Computed values

r2SCAN meta-GGA predicts that BiGe24Si11O71F (space group P1) has a volume of 15 Å³ per atom.

r2SCAN+rVV10 gives Li2MgSnS4 (space group Pc) a bulk modulus of 40 GPa.